First-principles data

PET-OMAD-S (machine-learned potential) predicts that a neutral Ir vacancy defect (10-fold site) in monoclinic Y₄Ir₄Ga in C2/m (27-atom cell, from the pure elements) has a ΔEf of 1.50 eV.